First-principles data

Formula; Space group; System; Theory; Result
tetragonal Mo3NbTa2 (110) surface; P4/mmm; d_slab = 4.5 Å; r2SCAN; vacuum work function 4.53 eV
cubic AlGa4CuO8; F-43m; neutral antisite Al on the Ga sublattice, 28-atom host supercell; HSEsol; average DOS within approximately ±0.4 eV of the Fermi level 0.021 states/eV per atom